Simulation summary

LuAlB2O6 (space group R-3) (temperature: 300) was studied in Boltzmann equation in PET-MAD, on a structure that the potential relaxed and DFT didn't, where its mean phonon thermal conductivity κph at 300 K from the Peierls-Boltzmann equation with a learned interatomic potential equals 11.26 W/(m K), its lattice thermal conductivity (LTC) along the highest-LTC direction, MLFF-based BTE, 300 K equals 11.30 W/(m K), its lattice thermal conductivity along the least conductive direction at 300 K (BTE, machine-learned potential) equals 11.19 W/(m K), its ratio of largest to smallest principal lattice thermal conductivity at 300 K from the phonon Boltzmann equation with a machine-learnt potential equals 1.01, its orientation-averaged phonon thermal conductivity at 300 K excluding phonon-isotope scattering (BTE with MLIP force constants) equals 11.35 W/(m K) and its MLIP-predicted mean relative line width of the phonon modes at 300 K from the Peierls-Boltzmann equation equals 1.21 %.
Within r²SCAN0, of the electrons alone, at long wavelengths, Lu2CaO4 (space group Fd-3m) is found to have a birefringence Δn of 0.000 and an optical refractive index of 1.801.
Within r²SCAN+rVV10, Sn3P4 (space group P-43m) is found to have a formation energy from the elements of 0.0 eV atom⁻¹.
Within r²SCAN+rVV10, Al4AgK3O8 (space group P2_1/c) is found to have a density of 3.53 g cm⁻³ and an energy above the convex hull of competing phases of 31 meV per atom.
MgZnO2 (space group P-4m2) (temperature: 300) was studied in HSE06, where its BTE-calculated κ_latt in the direction of easiest heat flow at 300 K (DFT-HSE06) equals 48.53 W/(m K), its κL,avg (300 K, isotopically pure, BTE, HSE06) equals 47.93 W/(m K), its HSE06-BTE ratio of four-phonon to total scattering for heat-conducting modes at T = 300 K equals 5.0 %, its κ-weighted median phonon MFP (HSE06, BTE, 300 K) equals 90.7 nm, its lattice thermal conductivity κa at 300 K (Boltzmann transport, HSE06 hybrid functional) equals 48.53 W/(m K) and its κL along b at 300 K (BTE, HSE06) equals 48.53 W/(m K).
lutetium oxyhydride (110) (space group F-43m) was studied in r²SCAN, where its surface energy γ equals 1.2 J/m^2.
Within Boltzmann equation in r²SCAN, delafossite cuprous aluminate (space group R-3m) (temperature: 300) is found to have an average phonon broadening relative to mode frequency at 300 K from the BTE with the r2SCAN functional of 1.76 % and a r2SCAN BTE coherent share of κ_lat at 300 K of 0.25 %.
SnSr3S4 (space group Pm-3m) was studied in HSE06, where its ω_max(Γ) in HSE06 without LO-TO splitting equals 223 cm^-1.